DFT results

## a 4-atom Ni cluster on α-cristobalite SiO2(101) with 4.9 F per nm², lowest form found, unreacted with the surface
rev-vdW-DF2 results
remark: the same calculation in r2SCAN+rVV10 missed its lab check; an atom lies within the surface; includes the cost of raising sunken adatoms to the surface
energy per atom to break the cluster up completely into isolated adatoms on the surface: 1.35 eV